Simulation summary

- V3W6Cr2, (110)-oriented slab, film thickness ~8 Å, plane indexed on the ordered lattice, Mn replacing the outermost Cr atoms: DFT-PBEsol theoretical energy band gap 0.00 eV